First-principles data

At the r²SCAN + a Boltzmann size-effect model level, Pd₅AgP [P4/mmm] ((100) single crystal, transport along [010], fully diffuse surface scattering (p = 0)) (remark: not checked against measurements; its bulk resistivity comes from a calculation that missed its lab check) shows an electrical resistivity as a 5 nm thin film at 295 K of 17.8 μΩ cm, an electrical resistivity as a 10 nm thin film at 295 K of 13.8 μΩ cm and an electrical resistivity as a 20 nm thin film at 295 K of 11.4 μΩ cm. At the r²SCAN + a Boltzmann size-effect model level, D022 VNi3 [I4/mmm] ((110) top surface, current along [1-11], single crystal with fully diffuse surfaces) (remark: not checked against measurements; its bulk resistivity comes from a calculation that missed its lab check) shows an electrical resistivity as a 5 nm thin film at 295 K of 24.6 μΩ cm, an electrical resistivity as a 10 nm thin film at 295 K of 18.9 μΩ cm and an electrical resistivity as a 20 nm thin film at 295 K of 15.8 μΩ cm. At the r²SCAN + a Boltzmann size-effect model level, rocksalt LuS [Fm3̄m] (monocrystalline with (110) top facet, current flow in the plane of that facet and normal to [11̄0], zero surface specularity) (remark: not checked against measurements; its bulk resistivity comes from a calculation that missed its lab check; the phonons aren't converged) shows an electrical resistivity as a 5 nm thin film at 295 K of 33.0 μΩ cm, an electrical resistivity as a 10 nm thin film at 295 K of 29.4 μΩ cm and an electrical resistivity as a 20 nm thin film at 295 K of 27.7 μΩ cm. According to r²SCAN + SOC + a Boltzmann size-effect model, Pt₂Al₃ [P3̄m1] (no grain boundaries, completely diffuse surface scattering, orientation average) (remark: not checked against measurements; its bulk resistivity comes from a calculation that missed its lab check) has an electrical resistivity as a 5 nm thin film at 295 K of 25.2 μΩ cm, an electrical resistivity as a 10 nm thin film at 295 K of 17.1 μΩ cm, an electrical resistivity as a 20 nm thin film at 295 K of 12.5 μΩ cm and an electrical resistivity as a 50 nm thin film at 295 K of 9.42 μΩ cm. According to PBEsol + a Boltzmann size-effect model, NbRh [Pmma] ((101) single crystal, transport along [010], fully diffuse surface scattering (p = 0)) (remark: not checked against measurements; its bulk resistivity comes from a calculation that missed its lab check; the lattice has imaginary phonons at 295 K in one or more functionals) has an electrical resistivity as a 5 nm thin film at 295 K of 37.1 μΩ cm, an electrical resistivity as a 10 nm thin film at 295 K of 34.2 μΩ cm and an electrical resistivity as a 20 nm thin film at 295 K of 32.7 μΩ cm. According to r²SCAN + a Boltzmann size-effect model, Ru₂Si [Pnma] (monocrystalline with (101) top facet, current flow in the plane of that facet and normal to [010], zero surface specularity) (remark: not checked against measurements; its bulk resistivity comes from a calculation that missed its lab check) has an electrical resistivity as a 5 nm thin film at 295 K of 66.9 μΩ cm, an electrical resistivity as a 10 nm thin film at 295 K of 58.0 μΩ cm and an electrical resistivity as a 20 nm thin film at 295 K of 53.8 μΩ cm. At the PBEsol + a Boltzmann size-effect model level, Cd₃In [Pm3̄m] (monocrystalline with (110) top facet, current flow in the plane of that facet and normal to [001], zero surface specularity) (remark: not checked against measurements; its bulk resistivity comes from a calculation that missed its lab check; the lattice has imaginary phonons at 295 K in one or more functionals) shows an electrical resistivity as a 5 nm thin film at 295 K of 15.5 μΩ cm, an electrical resistivity as a 10 nm thin film at 295 K of 11.7 μΩ cm and an electrical resistivity as a 20 nm thin film at 295 K of 9.72 μΩ cm. At the PBEsol + a Boltzmann size-effect model level, AlB2-type ScB₂ (no grain boundaries, completely diffuse surface scattering, orientation average) (remark: not checked against measurements; its bulk resistivity comes from a calculation that missed its lab check) shows an electrical resistivity as a 5 nm thin film at 295 K of 16.4 μΩ cm, an electrical resistivity as a 10 nm thin film at 295 K of 12.1 μΩ cm, an electrical resistivity as a 20 nm thin film at 295 K of 9.74 μΩ cm and an electrical resistivity as a 50 nm thin film at 295 K of 8.29 μΩ cm. At the PBEsol + a Boltzmann size-effect model level, epsilon-Au₃In (orientation-averaged, single crystal, fully diffuse surfaces, a < b) (remark: not checked against measurements; its bulk resistivity comes from a calculation that missed its lab check) shows an electrical resistivity as a 5 nm thin film at 295 K of 18.5 μΩ cm, an electrical resistivity as a 10 nm thin film at 295 K of 14.1 μΩ cm, an electrical resistivity as a 20 nm thin film at 295 K of 11.7 μΩ cm and an electrical resistivity as a 50 nm thin film at 295 K of 10.3 μΩ cm. According to r²SCAN + a Boltzmann size-effect model, Ta₂N [P3̄m1] (monocrystalline with (101̄1) top facet, current flow in the plane of that facet and normal to [1̄21̄0], zero surface specularity) (remark: not checked against measurements; its bulk resistivity comes from a calculation that missed its lab check) has an electrical resistivity as a 5 nm thin film at 295 K of 21.8 μΩ cm, an electrical resistivity as a 10 nm thin film at 295 K of 18.3 μΩ cm and an electrical resistivity as a 20 nm thin film at 295 K of 16.5 μΩ cm. At the r²SCAN + a Boltzmann size-effect model level, CrB-type ZrAl (monocrystalline with (011) top facet, current flow in the plane of that facet and normal to [100], zero surface specularity) (remark: not checked against measurements; its bulk resistivity comes from a calculation that missed its lab check) shows an electrical resistivity as a 5 nm thin film at 295 K of 68.7 μΩ cm, an electrical resistivity as a 10 nm thin film at 295 K of 58.8 μΩ cm and an electrical resistivity as a 20 nm thin film at 295 K of 53.7 μΩ cm. At the r²SCAN + a Boltzmann size-effect model level, Re₂C [P6₃/mmc] ((101̄1) single crystal, transport along [1̄21̄0], fully diffuse surface scattering (p = 0)) (remark: not checked against measurements; its bulk resistivity comes from a calculation that missed its lab check) shows an electrical resistivity as a 5 nm thin film at 295 K of 25.3 μΩ cm, an electrical resistivity as a 10 nm thin film at 295 K of 18.5 μΩ cm and an electrical resistivity as a 20 nm thin film at 295 K of 14.8 μΩ cm. At the r²SCAN + a Boltzmann size-effect model level, antifluorite Ir₂P (monocrystalline with (110) top facet, current flow in the plane of that facet and normal to [11̄0], zero surface specularity) (remark: not checked against measurements; its bulk resistivity comes from a calculation that missed its lab check; the lattice has imaginary phonons at 295 K in one or more functionals) shows an electrical resistivity as a 5 nm thin film at 295 K of 9.93 μΩ cm, an electrical resistivity as a 10 nm thin film at 295 K of 7.13 μΩ cm and an electrical resistivity as a 20 nm thin film at 295 K of 5.51 μΩ cm. At the r²SCAN + a Boltzmann size-effect model level, Nb₂SnC MAX phase (monocrystalline with (0001) top facet, current flow in the plane of that facet and normal to [112̄0], zero surface specularity) (remark: not checked against measurements; its bulk resistivity comes from a calculation that missed its lab check) shows an electrical resistivity as a 5 nm thin film at 295 K of 19.5 μΩ cm, an electrical resistivity as a 10 nm thin film at 295 K of 16.8 μΩ cm and an electrical resistivity as a 20 nm thin film at 295 K of 15.4 μΩ cm. At the r²SCAN + a Boltzmann size-effect model level, C54 TiSi₂ [Fddd] ((011)-oriented top face, current direction [100], single-crystalline, specularity p = 0, setting with a < b < c) (remark: not checked against measurements; its bulk resistivity comes from a calculation that missed its lab check) shows an electrical resistivity as a 5 nm thin film at 295 K of 20.5 μΩ cm, an electrical resistivity as a 10 nm thin film at 295 K of 15.6 μΩ cm and an electrical resistivity as a 20 nm thin film at 295 K of 12.9 μΩ cm. According to r²SCAN + a Boltzmann size-effect model, L12 LuGa₃ ((111) single crystal, transport along [101̄], fully diffuse surface scattering (p = 0)) (remark: not checked against measurements; its bulk resistivity comes from a calculation that missed its lab check) has an electrical resistivity as a 5 nm thin film at 295 K of 20.1 μΩ cm, an electrical resistivity as a 10 nm thin film at 295 K of 16.5 μΩ cm and an electrical resistivity as a 20 nm thin film at 295 K of 14.5 μΩ cm. At the r²SCAN + a Boltzmann size-effect model level, ScNi₂Si₂ [I4/mmm] (monocrystalline with (100) top facet, current flow in the plane of that facet and normal to [010], zero surface specularity) (remark: not checked against measurements; its bulk resistivity comes from a calculation that missed its lab check) shows an electrical resistivity as a 5 nm thin film at 295 K of 16.2 μΩ cm, an electrical resistivity as a 10 nm thin film at 295 K of 13.5 μΩ cm and an electrical resistivity as a 20 nm thin film at 295 K of 12.2 μΩ cm. At the r²SCAN + a Boltzmann size-effect model level, Hf₂PbC [P6₃/mmc] (monocrystalline with (112̄0) top facet, current flow in the plane of that facet and normal to [11̄00], zero surface specularity) (remark: not checked against measurements; its bulk resistivity comes from a calculation that missed its lab check) shows an electrical resistivity as a 5 nm thin film at 295 K of 93.0 μΩ cm, an electrical resistivity as a 10 nm thin film at 295 K of 72.8 μΩ cm and an electrical resistivity as a 20 nm thin film at 295 K of 62.2 μΩ cm. At the r²SCAN + a Boltzmann size-effect model level, anti-rutile Ti₂N (monocrystalline with (100) top facet, current flow in the plane of that facet and normal to [001], zero surface specularity) (remark: not checked against measurements; its bulk resistivity comes from a calculation that missed its lab check) shows an electrical resistivity as a 5 nm thin film at 295 K of 53.7 μΩ cm, an electrical resistivity as a 10 nm thin film at 295 K of 45.5 μΩ cm and an electrical resistivity as a 20 nm thin film at 295 K of 41.3 μΩ cm. At the r²SCAN + a Boltzmann size-effect model level, Rh2As [Fm-3m] ((001) top surface, current in that plane and perpendicular to [110], single crystal with fully diffuse surfaces) (remark: not checked against measurements; its bulk resistivity comes from a calculation that missed its lab check) shows an electrical resistivity as a 5 nm thin film at 295 K of 15.3 μΩ cm, an electrical resistivity as a 10 nm thin film at 295 K of 10.1 μΩ cm and an electrical resistivity as a 20 nm thin film at 295 K of 7.28 μΩ cm. According to r²SCAN + a Boltzmann size-effect model, delta-AuSn [P6₃/mmc] (monocrystalline with (0001) top facet, current flow in the plane of that facet and normal to [112̄0], zero surface specularity) (remark: not checked against measurements; its bulk resistivity comes from a calculation that missed its lab check) has an electrical resistivity as a 5 nm thin film at 295 K of 24.1 μΩ cm, an electrical resistivity as a 10 nm thin film at 295 K of 17.4 μΩ cm and an electrical resistivity as a 20 nm thin film at 295 K of 14.0 μΩ cm. According to r²SCAN + a Boltzmann size-effect model, AgAuZn2 [Fm-3m] ((111) top surface, current in that plane and perpendicular to [10-1], single crystal with fully diffuse surfaces) (remark: not checked against measurements; its bulk resistivity comes from a calculation that missed its lab check) has an electrical resistivity as a 5 nm thin film at 295 K of 15.2 μΩ cm, an electrical resistivity as a 10 nm thin film at 295 K of 10.9 μΩ cm and an electrical resistivity as a 20 nm thin film at 295 K of 8.58 μΩ cm. At the r²SCAN + a Boltzmann size-effect model level, delta-Ni₂Si ((010) single crystal, transport along [100], fully diffuse surface scattering (p = 0)) (remark: not checked against measurements; its bulk resistivity comes from a calculation that missed its lab check) shows an electrical resistivity as a 5 nm thin film at 295 K of 26.0 μΩ cm, an electrical resistivity as a 10 nm thin film at 295 K of 22.1 μΩ cm and an electrical resistivity as a 20 nm thin film at 295 K of 19.7 μΩ cm. According to r²SCAN + a Boltzmann size-effect model, rutile IrO₂ (monocrystalline with (001) top facet, current flow in the plane of that facet and normal to [100], zero surface specularity) (remark: not checked against measurements; its bulk resistivity comes from a calculation that missed its lab check) has an electrical resistivity as a 5 nm thin film at 295 K of 14.4 μΩ cm, an electrical resistivity as a 10 nm thin film at 295 K of 10.8 μΩ cm and an electrical resistivity as a 20 nm thin film at 295 K of 8.87 μΩ cm.